Computed values

According to SevenNet-l3i5 (machine-learned potential), zinc metastannate [Pnma, orthorhombic] has an atomic volume of 11.5 Å³ per atom.

According to DFT (PBEsol), MoTi4N5 [C2/m, monoclinic] (-3% biaxial strain in the (001) plane) has an atomic volume of 9.0 Å³ per atom.

According to PET-OMat-S (machine-learned potential), WMoC2 [P63/mmc] (-0.75% biaxial strain in the (0001) plane) has an atomic volume of 10.4 Å³ per atom.

At the PET-MAD-S 1.6 (machine-learned potential) level, PbGe2 [P-6m2, hexagonal] shows an atomic volume of 29.2 Å³ per atom.

According to AM05, Nb2S5 [I4/mmm, tetragonal] has an atomic volume of 33.6 Å³ per atom.

According to DFT (PBE), SnZrSe4 [I-4] (+2% biaxial strain in the (001) plane) has an atomic volume of 35.2 Å³ per atom.

According to GFN1-xTB (tight binding), AlTi2O4 [Fd-3m, cubic] (at 6 GPa) has an atomic volume of 9.0 Å³ per atom.

According to PET-OMat-S+D3(BJ) (machine-learned potential), Ta3SbO10 [Pm, monoclinic] (+1.5% uniaxial strain along [010]) has an atomic volume of 14.2 Å³ per atom.

At the DFT (PBEsol) level, cubic Laves phase Mn2Zr shows an atomic volume of 13.8 Å³ per atom.

At the DFT (PBE) level, Co4RuSi10 [Immm, orthorhombic] (-0.75% biaxial strain in the (001) plane) shows an atomic volume of 13.2 Å³ per atom.

According to DFT (PBE), BC2N [P2221, orthorhombic] (at 2 GPa) has an atomic volume of 5.9 Å³ per atom.

According to DFT (PBE), hexagonal cesium magnesium chloride (-1.2% biaxial strain in the (0001) plane) has an atomic volume of 29.4 Å³ per atom.